First-principles data

| Crystal | Case | Method | Remark | Activation barrier (from the adsorbed state) [eV] | Transition-state energy (relative to the separated reactants) [eV] | Reverse barrier (from the adsorbed products) [eV] |
|---|---|---|---|---|---|---|
| hydroxylated α-cristobalite SiO₂(101) with 4.9 single silanols per nm² | reaction O-GaMe2* + NH3 → O-GaMe(NH2)* + CH4 (co-reactant's ligand exchange; following O-H* + GaMe3 → O-GaMe2* + CH4; the grafted Ga is bonded to one O and one OH of the surface), slab model with a 1.63 nm² lateral cell | ωB97M-V//r²SCAN+rVV10 | r2SCAN+rVV10 missed its lab check on barriers | 1.49 | 0.52 | 0.94 |